Simulation summary

V(SO$_4$)F$_3$ in Pbcn
functional: r2SCAN+rVV10
electron density of states mass: 8.5 m_e
effective density of conduction states at 300 K: 6.3e+20 per cm³
distance to the next conduction band: 0.00 eV
hole mass: 6.9 m_e
hole density of states mass: 7.4 m_e
effective density of valence states at 300 K: 5e+20 per cm³

Ba$_2$Cu$_2$Sn in C2/c
functional: r2SCAN meta-GGA
reflectance (450 nm): 42 %
reflectance (550 nm): 49 %
reflectance (633 nm): 56 %
reflectance (650 nm): 57 %